Formula; Space group; System; Functional; Remark; Result
Co2NiCu2; R-3m; (10-11) slab, film 6.4 angstroms in thickness; vdW-DF2; -; net moment 0.82 μB per atom
TaNbW4; P-3m1; (10-10) slab, film 11.7 angstroms in thickness; LDA; doubtful; density of states within about 0.2 eV of the Fermi level 0.697 states/eV per atom
Sb2AsSe2; C2/m; -; rev-vdW-DF2; -; energy of formation -0.18 eV per atom
Cu2CdSiSe4; Pmn21; C substituting for Se (site 2 of 3), 1 in 16; SevenNet-0 (machine-learned potential); -; substitution energy 2.85 eV
OsTlO3; R-3; neutral missing O atom (v_O), 40 atoms per supercell; PBEsol; -; "net spin moment of the cell 0.000 μB; largest spin moment on one atom 0.714 μB"
NbWRuCo5; Pmm2; neutral missing Nb atom (v_Nb), 32 atoms per supercell; r2SCAN; -; "mean outward shift of the defect site's first shell of neighbours -0.062 Å; largest shift of a host atom 0.106 Å"
hexagonal tantalum diboride; -; Sb substituting for Ta (Sb_Ta), x_Sb = 12.5%; PBEsol; -; density of states within about 0.4 eV of the Fermi level 0.324 states/eV per atom
TiAu2; I4/mmm; Sr substituting for Ti (Sr_Ti), sublattice concentration 1/9; r2SCAN; -; "density of states within about 0.4 eV of the Fermi level 0.506 states/eV per atom; spin polarisation near the Fermi level 36.04 %; net spin moment of the cell 3.766 μB; largest spin moment on one atom 0.517 μB"
beta-TaNO; -; (110) slab, film 7.0 angstroms in thickness; LDA; -; ionization potential 5.57 eV
magnesium methanide; Fm-3m; (110) slab, film 7.7 angstroms in thickness; PBEsol+D3(BJ); -; electron affinity 3.65 eV
K2AuBi; Cmcm; Ge substituting for Bi (Ge_Bi), sublattice concentration 1/8; PBEsol; doubtful; calculated widest gap near the Fermi level 0.489 eV
YPd5Te; P4/mmm; neutral interstitial Y (Y_i), supercell size: 28 atoms, reference: pure elements; r2SCAN; -; defect formation energy -0.71 eV
Pt4NiAu; P4/mmm; neutral missing Pt atom (v_Pt) (next to 4 Ni and 8 Pt), 24 atoms per supercell; LDA; -; "density of states within about 0.4 eV of the Fermi level 1.351 states/eV per atom; spin polarisation near the Fermi level -9.05 %; net spin moment of the cell 2.599 μB; largest spin moment on one atom 0.388 μB"
Sr3La4O9; R3; neutral O vacancy (site 2 of 3), 32-atom cell; r2SCAN; -; "mean outward shift of the defect site's first shell of neighbours 0.157 Å; largest shift of a host atom 0.840 Å"
CdHg5Se2Te4; Cm; neutral interstitial Se (Se_i), supercell size: 36 atoms, reference: pure elements; r2SCAN; doubtful: it includes the strain energy of another functional's geometry; defect formation energy 1.36 eV
GaAl3AsSb3; P3m1; (11-20) slab, film 10.7 angstroms in thickness; LDA; -; electron affinity 4.19 eV
CdZn3S3Se; P3m1; neutral Zn-on-Cd antisite (next to 4 S), 48-atom cell; r2SCAN; -; "mean outward shift of the defect site's first shell of neighbours -0.163 Å; largest shift of a host atom 0.195 Å"
Ta4Mo3; R-3m; -; AM05; -; density of states within about 0.4 eV of the Fermi level 0.796 states/eV per atom
CaLaN4; C2; neutral interstitial N (N_i), 24 atoms per supercell; r2SCAN; -; density of states within about 0.4 eV of the Fermi level 0.435 states/eV per atom
Pb8Sn2Se3S3Te4; Amm2; -; r2SCAN; -; mean electron mass 0.47 electron masses
VMo; Fd-3m; (110) slab, film 10.8 angstroms in thickness; HSE06; -; work function 4.71 eV
Pt2AuSn4; R-3m; -; PET-OMat-S (machine-learned potential); -; "shear modulus (Hill average) 23.81 GPa; Young's modulus (Hill average) 65.68 GPa; elastic constant C11 116.1 GPa; elastic constant C12 75.51 GPa; elastic constant C13 68.15 GPa; elastic constant C33 167.1 GPa"
Ti2CoNi2Si4; P3m1; (11-20) slab, film 7.7 angstroms in thickness; r2SCAN; -; "mean distance to the nearest neighbour 2.296 Å; distance between the film's outermost nuclei 5.926 Å; shortest distance between two atoms 2.222 Å"
tetragonal iron disilicide; -; Ru substituting for Si (Ru_Si), sublattice concentration 1/16; optB88-vdW; -; density of states within about 0.4 eV of the Fermi level 0.453 states/eV per atom
Hg2ZnTe3; Cc; -; HSE06; -; energy of formation -0.39 eV per atom
W2Au10Zn3Pd; Amm2; -; PBEsol; -; energy of formation 0.11 eV per atom
BaNiCu2; R3m; neutral Ni vacancy, 32-atom cell, from the pure elements; r²SCAN+rVV10; -; defect formation energy 0.62 eV
GeSi2; Amm2; neutral missing Si atom (v_Si) (site 4 of 4), 36 atoms per supercell; HISS; -; calculated gap between filled and empty levels 0.164 eV
nickel tungsten oxide; P2/c; Gd substituting for W (Gd_W), sublattice concentration 1/4; r2SCAN; "not the ground state; doubtful: it includes the strain energy of another functional's geometry"; substitution energy 1.64 eV
Ba2CuZn; P63/mmc; -; r2SCAN; -; energy of formation -0.12 eV per atom
L12 PtNi3; Pm-3m; Au substituting for Ni, 1 in 24; PBEsol; -; "density of states within about 0.4 eV of the Fermi level 1.505 states/eV per atom; spin polarisation near the Fermi level -49.17 %; net spin moment of the cell 17.49 μB; largest spin moment on one atom 0.703 μB"
Mn2IrRhCo2Al2; P-4m2; neutral Mn-on-Rh antisite (Mn_Rh), 32 atoms per supercell; PBEsol; doubtful; "density of states within about 0.4 eV of the Fermi level 0.563 states/eV per atom; spin polarisation near the Fermi level 75.07 %; net spin moment of the cell 30.05 μB; largest spin moment on one atom 2.988 μB"